[PBE] magnesium cadmium zinc oxide (MgCdZn2O4) in Amm2, +1.5% strain along the [010] axis, no transverse cell relaxation: average distance from each atom to its closest neighbor = 2.022 Å, min. Cd–1NN distance = 2.156 Å, longest Cd bond length in the first coordination shell = 2.260 Å
[r2SCAN] hafnium zirconium nitride (Hf4Zr3N7) in R-3m, shear strain of +1.5% between the [0001] and [1-100] directions: average distance from each atom to its closest neighbor = 2.243 Å, min. Hf–1NN distance = 2.212 Å, longest Hf bond length in the first coordination shell = 2.295 Å